Within r2SCAN+rVV10, Y-doped wurtzite Al0.75Sc0.25N with Y on 8.33% of cation sites ((0001) film, biaxial strain ε = +1%, one quasi-random cation arrangement in an Al32Sc12Y4N48 cell) is found to have a mean Bader net atomic charge on aluminum of 2.49 e, a mean Bader net atomic charge on yttrium of 1.97 e, a mean Bader net atomic charge on scandium of 1.89 e and a mean Bader net atomic charge on nitrogen of -2.29 e.